Task: estimate the r2SCAN ΔSCF on r2SCAN+rVV10 geometries result for a C atom (bonded to H, 2 C and Ru; one of 7 alike) of intact adsorbed RuCp2 on bare β-Si3N4(0001) (coverage 0.67 per nm²) (remark: its lab check passed, but had no case like this; the surface is metastable, as it has a lower form; partly dissociated, with a bond stretched by over 18%).
Answer: BE(C 1s) relative to E_vac of the surface prior to adsorption (single-line experimental calibration) 290.84 eV

Q: What does PBEsol ΔSCF on r2SCAN+rVV10 geometries give for a C atom (in C3H9O4Si; bonded to 2 H, O and C) of the adsorbed product of the step O-SiHMe(OEt)* + O3 → O-SiMe(OEt)(OOOH)* (earlier: SiHMe(OEt)2 binds at O-H and loses OEt as EtOH) on α-cristobalite SiO2(101) surface with 4.9 single silanol groups per nm² (adsorbed at a surface density of 0.61 × 10¹⁴ per cm²) (remark: its lab check passed, but had no case like this; the product may have lower forms)?
A: The BE(C 1s) relative to E_vac of the surface prior to adsorption (single-line experimental calibration) is 292.37 eV.

Q: What does r2SCAN ΔSCF on r2SCAN+rVV10 geometries give for a C atom (bonded to 3 H and N; one of 8 alike) of intact adsorbed Hf(NMe2)4 on clean (001)-oriented monoclinic HfO2 surface (adsorbed at a surface density of 0.95 × 10¹⁴ per cm²) (remark: its lab check passed, but had no case like this; the surface is metastable, as it has a lower form; partly dissociated, with a bond stretched by over 18%; includes a rearrangement of the slab)?
A: The BE(C 1s) relative to E_vac of the surface prior to adsorption (single-line experimental calibration) is 290.38 eV.

Task: estimate the PBEsol ΔSCF on r2SCAN+rVV10 geometries result for a C atom (in a molecule with no bond to the surface; bonded to H, 2 C and Ru; one of 10 alike) of intact adsorbed RuCp2 on hydroxylated α-Al2O3(0001), with 15.3 bridging OH per nm² (coverage 0.73 per nm²) (remark: its lab check passed, but had no case like this).
Answer: BE(C 1s) relative to E_vac of the surface prior to adsorption (single-line experimental calibration) 289.32 eV